(001)-oriented polar orthorhombic Hf₀.₅Zr₀.₅O₂ (space group Pca2_1) between short-circuited titanium-terminated TiN(111) electrodes, 8 cation planes thick, ordered alloy, rock-salt TiN strained to fit the film, single domain, polarization counted from cubic fluorite, with Al in place of all the outermost cations and 1/2 O removed for each outermost cation at its top interface, at the top electrode by PBEsol with a finer k-mesh on r²SCAN+rVV10 geometries (remark: the same calculation in r2SCAN+rVV10 missed its lab check; an interface reacted; includes any change in the interface's bonding) -> change in the electron barrier on polarization switching (pointing away from the electrode minus toward it) 0.90 eV
wurtzite-type Al₀.₈₆Sc₀.₁₄N(0001) capacitor with Nb-terminated NbN(111) electrodes at zero bias, 8-cation-layer film, minority cations ordered in zigzag chains, NaCl-type NbN electrodes strained to the film's lattice, monodomain, sharp interfaces by r²SCAN+rVV10 (remark: this method missed its lab check; includes any change in the interface's bonding) -> change in the electron barrier on polarization switching (pointing away from the electrode minus toward it) -1.04 eV, effective screening length -0.035 Å
wurtzite-type Al₀.₆₇Sc₀.₃₃N(0001) capacitor with Ti-terminated TiN(111) electrodes at zero bias, 8 cation planes thick, ordered alloy with zigzag chains of the rarer cation, rock-salt TiN strained to fit the film, abrupt single-domain model, with 1/3 N removed and 1/3 O added for each outermost cation at its top interface, at the top electrode by RPBE on r²SCAN+rVV10 geometries (remark: the same calculation in r2SCAN+rVV10 missed its lab check; the electrode is strained by up to 5.6%; includes any change in the interface's bonding) -> change in the electron barrier on polarization switching (pointing away from the electrode minus toward it) -0.40 eV
wurtzite-type Zn₀.₆₇Mg₀.₃₃O(0001) capacitor with N-terminated ZrN(111) electrodes at zero bias, 8-cation-layer film, minority cations ordered in zigzag chains, NaCl-type ZrN electrodes strained to the film's lattice, monodomain, sharp interfaces by PBEsol with a finer k-mesh on r²SCAN+rVV10 geometries (remark: the same calculation in r2SCAN+rVV10 missed its lab check; an electrode reconstructed; a band edge is near the Fermi level in r2SCAN+rVV10, so carriers may spill into the film; includes any change in the interface's bonding) -> change in the electron barrier on polarization switching (pointing away from the electrode minus toward it) 0.57 eV
Pt(111)/w-Al₀.₈₆B₀.₁₄N(0001)/Pt(111) capacitor in short circuit, t_FE = 8 cation layers, ordered alloy (minority-cation zigzag chains), Pt (fcc) strained to the FE, abrupt interfaces, single domain by LDA on r²SCAN+rVV10 geometries (remark: the same calculation in r2SCAN+rVV10 missed its lab check; an electrode reconstructed; includes any change in the interface's bonding) -> change in the electron barrier on polarization switching (pointing away from the electrode minus toward it) 0.06 eV
shorted ferroelectric capacitor whose IrO₂(110) electrodes meet the P4mm PbTiO₃(001) film with their O planes, 11 cation planes thick, ending in TiO2, rutile IrO2 strained to fit the film, abrupt single-domain model by spin-polarized r²SCAN+rVV10 on geometries relaxed without spin (remark: the same calculation in r2SCAN+rVV10 missed its lab check; an electrode reconstructed; a band edge is near the Fermi level in r2SCAN+rVV10, so carriers may spill into the film; includes any change in the interface's bonding) -> change in the electron barrier on polarization switching (pointing away from the electrode minus toward it) 0.49 eV
zero-bias MIM junction of FE HfO₂(111) (Pca2_1) with Re(0001) on both sides, thickness 6 cation layers, hcp-Re strained to the film's in-plane lattice, single domain, abrupt interfaces, cubic fluorite as the polarization reference by PBEsol with a finer k-mesh on r²SCAN+rVV10 geometries (remark: the same calculation in r2SCAN+rVV10 missed its lab check; includes any change in the interface's bonding) -> change in the electron barrier on polarization switching (pointing away from the electrode minus toward it) -0.16 eV
MFM capacitor of tetragonal (P4mm) PbZr₀.₅Ti₀.₅O₃ (001) with its TiN(001) top and bottom electrodes shorted, 17 cation planes thick, ending in PbO, ordered alloy, rock-salt TiN strained to fit the film, abrupt single-domain model by PBEsol with a finer k-mesh on r²SCAN+rVV10 geometries (remark: the same calculation in r2SCAN+rVV10 missed its lab check; the electrode is strained by up to 5.5%; sensitive to spin; a band edge is near the Fermi level in r2SCAN+rVV10, so carriers may spill into the film; electrons in the film probably pin an interface's barrier; includes any change in the interface's bonding) -> change in the electron barrier on polarization switching (pointing away from the electrode minus toward it) -0.41 eV